sphalerite-type cadmium telluride, nearest-neighbor Ag_Cd–P_Te pair, charge +2, atom: Ag with 1 P at 2.33 Å and 1 Te at 2.59 Å, part of the defect
functional: PBEsol ΔSCF on r2SCAN geometries
remark: such values missed their lab check, which had only other elements
Ag 3d core-level shift with respect to Ag_Cd in the -1 charge state: 1.26 eV